Calculated properties

We ran r2SCAN meta-GGA on Pb_{Te}[0] (site 4 of 7) in Cd1 Pb3 Sn3 Te7 (space group P1) (28-atom cell) (remark: doubtful: the cells may differ in a second way, such as a distortion that only some of them made, so their differences needn't come from the stated change) and found that its average outward movement of the atoms coordinating the defect site is -0.057 angstrom and its max. displacement of host atoms is 0.196 angstrom. We ran r2SCAN meta-GGA on Mg_{Al}[0] in Al4 Ca1 Mg8 (space group C2/m) (26-atom cell) and found that its average outward movement of the atoms coordinating the defect site is 0.040 angstrom and its max. displacement of host atoms is 0.053 angstrom. We ran r2SCAN meta-GGA on a neutral Ga vacancy (site 4 of 6) in Ga3AlN3P (space group P3m1) (48-atom cell) and found that its average outward movement of the atoms coordinating the defect site is 0.241 angstrom and its max. displacement of host atoms is 0.273 angstrom. We ran r2SCAN meta-GGA on Cr_{Al}[0] (next to 11 Al and 1 Cr) in Al8 Cr1 (space group I4/mmm) (27-atom cell) and found that its average outward movement of the atoms coordinating the defect site is -0.038 angstrom and its max. displacement of host atoms is 0.098 angstrom. We ran r2SCAN meta-GGA on a neutral O vacancy (next to 4 Mg and 2 V) in Mg3VO4 (space group P2/c) (32-atom cell) and found that its average outward movement of the atoms coordinating the defect site is -0.021 angstrom and its max. displacement of host atoms is 0.108 angstrom. We ran r2SCAN meta-GGA on a neutral Y vacancy (18-fold site) in YNi2Al3 (space group P6/mmm) (36-atom cell) and found that its average outward movement of the atoms coordinating the defect site is -0.003 angstrom and its max. displacement of host atoms is 0.048 angstrom. When V_{H}[0] in Cs1 H1 (space group P-6m2) (36-atom cell) is calculated with r2SCAN meta-GGA, the average outward movement of the atoms coordinating the defect site is 0.104 angstrom and the max. displacement of host atoms is 0.106 angstrom. We ran r2SCAN meta-GGA on V_{La}[0] in ordered LaPd2Ge1.5Si0.5 (space group P-4m2) (30-atom cell) and found that its average outward movement of the atoms coordinating the defect site is -0.017 angstrom and its max. displacement of host atoms is 0.114 angstrom.